Crystal  Case  Theory  Electron affinity (EA) [eV]
wurtzite-derived zinc silicon nitride (100) surface  7.9 Å thick film  PBE  3.47